Calculations on the Si-H oxidation step for SiGeSn in aqueous PAA (peracetic acid) modeled with the Si(SiH3)(SnH3)(OH)-H cluster (stepwise oxidative pathway, 1 M etchant, 3 added explicit waters) with PBE0-D3(BJ)/SMD//B3LYP-D4 (remark: this method missed its lab check) yield a Gibbs energy of the reactant complex relative to the separated reactants (25 °C) of 13.4 kJ/mol, a Gibbs energy of the first transition state relative to the separated reactants (Si-O forms and 2 H transfers, 25 °C) of 63.4 kJ/mol, a Gibbs energy of the intermediate relative to the separated reactants (adduct, 25 °C) of 60.3 kJ/mol, a Gibbs energy of the second transition state relative to the separated reactants (H-O forms, Si-H breaks, O-O breaks and H transfer, 25 °C) of 92.4 kJ/mol and a Gibbs energy of the product complex relative to the separated reactants (25 °C) of -417.4 kJ/mol. With BEEF-vdW on rescaled rev-vdW-DF2 geometries, we obtain for Sb substituting for one Mo atom at a depth of 4.4 Å in Mo(110) (remark: the same calculation in rev-vdW-DF2 missed its lab check on pure metals) a substitution energy (Sb taken from gaseous SbH3 minus 3/2 H2, Mo returned to solid Mo) of -0.58 eV. With RPBE//rev-vdW-DF2, we obtain for WI2 adspecies on the Si termination of tetragonal WSi2(112) (remark: the same calculation in rev-vdW-DF2 missed its lab check; some starts fell apart, so it may be short-lived) a formation energy (against W(s), HI(g) and H2(g)) of -2.10 eV. With transition-state theory on ωB97M(2)//PBE0-D3(BJ), we obtain for the gas-phase reaction TiBr4 + H2O → TiBr3(OH) + HBr (remark: not checked against measurements; the barrier from the reactants' complex may be much higher) a log10 of the rate per molecule in s⁻¹ under 100 Pa of the co-reactant (200 °C) of -2.8, a log10 of the rate per molecule in s⁻¹ under 100 Pa of the co-reactant (300 °C) of -1.6 and a log10 of the rate per molecule in s⁻¹ under 100 Pa of the co-reactant (400 °C) of -0.8.